An O atom (bonded to 2 In and 1 Zn; 3.59 Å from the defect) at an O vacancy holding one H (charge +1; as H on metal; the missing O was bonded to 2 Ga and 1 Zn; nearest metals Ga at 1.8 Å, Ga at 2.1 Å, Zn at 2.7 Å, In at 3.6 Å and In at 3.9 Å) in InGaZnO4 in a low-density amorphous state at 5.24 g/cm³ was studied in r2SCAN (remark: such values missed their lab check; a learned potential made the glass), where its ¹⁷O quadrupolar coupling constant C_Q equals 3.70 MHz and its electric-field-gradient (EFG) asymmetry η equals 0.71.